Compound & Symmetry & Case & Method & Density of states within about 0.2 eV of the Fermi level [states/eV per atom] \\
\hline
TiTa₂Ru₄Al & R3̄m & (112̄0) surface, 10.9-Å-thick slab & HISS & 0.358 \\